DFT results

Calculations on TlSb2O6 [P-31m, no. 162] (element: Tl) with r2SCAN yield an avg. screening shift (Tl 4f7/2) of -0.44 eV.